Computed values

N(S) in tetragonal Rb2TaSCl5 in I4mm, No. 107 (site fraction 1/4) was studied in PBEsol, where its total spin moment ms of the cell equals 1 Bohr magnetons and its maximum atom-resolved spin moment equals 0.556 Bohr magnetons.